Simulation summary

Formula & System & Theory & Remark & Result \\
\hline
reaction Rh(EtCp)(CO)2* → Rh(cyclo[C(CHCH3)CHCHCHCH])(CO)2* + H* on Rh(111) precovered with 10.2 H per nm² & periodic surface cell of 1.57 square nanometres & RPBE//rev-vdW-DF2 & - & ETS − EIS, with the adsorbed reactant as initial state 1.01 eV; apparent activation barrier, referenced to the gas-phase reactant -0.08 eV; ΔEa,app (covered − clean), with gas-phase reference states 0.44 eV \\
reaction Ni(tmeda)Cl2* → Ni(CH3N(CH2)CH2CH2N(CH3)CH3)Cl2* + H* on Ni/Si-terminated NiSi(111) precovered with 5.2 Cl per nm² & 1.54 nm² cell, tmeda: tetramethylethylenediamine & r2SCAN+rVV10//rev-vdW-DF2 & the same calculation in rev-vdW-DF2 missed its lab check on clean surfaces' barriers; the layer rearranges into a higher form than its reference, and a lower one may exist; the search may have missed a lower arrangement of the layer; may be bound too weakly, as this method favours another spin & ETS − EIS, with the adsorbed reactant as initial state 2.05 eV; apparent activation barrier, referenced to the gas-phase reactant 1.19 eV \\
reaction Ru(C6H6)(chd)* → Ru(chd)* + C6H6* on Ru(10-15) precovered with 1.2 chd per nm² & 1.69 nm² cell, chd: 1,3-cyclohexadiene & RPBE//rev-vdW-DF2 & an adsorbate's ring lies on the surface, and has nearly left its metal; DFT didn't follow the whole path & ETS − EIS, with the adsorbed reactant as initial state 0.21 eV \\
Al(CH3)3(ads) → Al(CH3)2(ads) + CH3(ads) on η2-phase CuAl(001), Al/Cu-terminated, Miller indices referred to axes b < c < a & - & optB88-vdW//rev-vdW-DF2 & the same calculation in rev-vdW-DF2 missed its lab check & ETS − EIS, with the adsorbed reactant as initial state 0.03 eV; apparent activation barrier, referenced to the gas-phase reactant -1.23 eV \\
Cp ligand loss from Hf(N(CH3)2)2(Cp)* to give Hf(N(CH3)2)2* and adsorbed Cp on the Hf/N-terminated (100) surface of HfN & - & r2SCAN+rVV10//rev-vdW-DF2 & the same calculation in rev-vdW-DF2 missed its lab check; the barrier may be too low, as DFT didn't follow the whole path; a much lower path may exist; DFT didn't follow the whole path & ETS − EIS, with the adsorbed reactant as initial state 1.19 eV \\
the reaction SiH2I2* → SiHI2* + H* on Si-terminated CoSi2(111) precovered with 0.7 iPr-dad per nm² & 1.49 nm² cell, iPr-dad: 1,4-diisopropyl-1,4-diazabutadiene & optB88-vdW//rev-vdW-DF2 & the same calculation in rev-vdW-DF2 missed its lab check on clean surfaces' barriers; the saddle is mainly another motion than the bond's breaking & ETS − EIS, with the adsorbed reactant as initial state 0.42 eV; reverse Ea relative to isolated adsorbed products 1.54 eV; apparent activation barrier, referenced to the gas-phase reactant -0.39 eV \\
the reaction Mo((CH3)3CN)2(N(CH3)2)2* → Mo((CH3)3CN)(N(CH3)2)2* + (CH3)3CN* on Mo(110) precovered with 11.4 Si per nm² & 1.75 nm² cell & rev-vdW-DF2 & this method missed its lab check on clean surfaces' barriers; the surface itself rearranges & ETS − EIS, with the adsorbed reactant as initial state 0.87 eV; apparent activation barrier, referenced to the gas-phase reactant -1.71 eV; ΔEa,app (covered − clean), with gas-phase reference states 2.50 eV \\
the reaction Ir(MeCp)(cod)* → Ir(cyclo[CCH2CH2CHCHCH2CH2CH])(MeCp)* + H* on Ir(211) precovered with 1.1 (MeCp) per nm² & 1.82 nm² cell, cod: 1,5-cyclooctadiene & optB88-vdW//rev-vdW-DF2 & the same calculation in rev-vdW-DF2 missed its lab check on clean surfaces' barriers; an adsorbate's ring lies on the surface, and has nearly left its metal & ETS − EIS, with the adsorbed reactant as initial state 0.39 eV \\
the reaction cyclo[CH2CH2CH2CHCHCH]* → chd* + H* on Mo/Si-terminated tetragonal MoSi2(110) & chd: 1,3-cyclohexadiene & RPBE//rev-vdW-DF2 & - & ETS − EIS, with the adsorbed reactant as initial state 0.57 eV \\
reaction SiH3N(CH3)2* → N(CH3)2* + SiH3* on Ni-terminated δ-Ni2Si(100) (axes b < a < c) precovered with 2.9 PF3 per nm² & periodic surface cell of 1.05 square nanometres & RPBE//rev-vdW-DF2 & the layer rearranges into a higher form than its reference, and a lower one may exist; an adsorbed state may be short-lived; it may split as it lands & ETS − EIS, with the adsorbed reactant as initial state 0.94 eV \\
bond scission in adsorbed SiHCH3 yielding SiCH3* + H* on the Si/Ti-terminated (131) plane of the C54 polymorph of TiSi2 (Miller indices for a < b < c) & - & RPBE//rev-vdW-DF2 & - & ETS − EIS, with the adsorbed reactant as initial state 0.33 eV \\
reaction Ru(Me-amd)2(CO)2* → Ru(Me-amd)(CO)2* + Me-amd* on Al/Ru-terminated RuAl(110) & Me-amd: N,N'-dimethylacetamidinate & RPBE//rev-vdW-DF2 & - & ETS − EIS, with the adsorbed reactant as initial state 0.17 eV; apparent activation barrier, referenced to the gas-phase reactant -0.48 eV \\
cleavage of Si3H8* into SiH3SiHSiH3* + H* on a NbSi2(10-12) slab terminated by Si and pre-covered by 7.8 CH3O per nm² & periodic surface cell of 1.53 square nanometres & optB88-vdW//rev-vdW-DF2 & the same calculation in rev-vdW-DF2 missed its lab check on clean surfaces' barriers; the surface itself rearranges; an adsorbed state may be short-lived; it may split as it lands; the barrier may be too low, as DFT didn't follow the whole path & ETS − EIS, with the adsorbed reactant as initial state 1.94 eV \\
the reaction HCl* → Cl* + H* on Al-terminated Ni2Al3(10-11) & - & optB88-vdW//rev-vdW-DF2 & the same calculation in rev-vdW-DF2 missed its lab check & ETS − EIS, with the adsorbed reactant as initial state 0.01 eV; apparent activation barrier, referenced to the gas-phase reactant -0.27 eV \\
the reaction Sc(Me-amd)Cp2* → Sc(CH3NC(CH3)NCH2)Cp2* + H* on Sc/Si-terminated ScSi(010) (axes c < a < b) & Me-amd: N,N'-dimethylacetamidinate & rev-vdW-DF2 & this method missed its lab check; an adsorbate's ring lies on the surface, and has nearly left its metal; further bonds break past the saddle & ETS − EIS, with the adsorbed reactant as initial state 1.04 eV \\
elementary step SiCHCH2* → CH2CH* + Si* on the Al/Cu-terminated θ-CuAl2(101) surface & - & r2SCAN+rVV10//rev-vdW-DF2 & the same calculation in rev-vdW-DF2 missed its lab check & ETS − EIS, with the adsorbed reactant as initial state 0.83 eV \\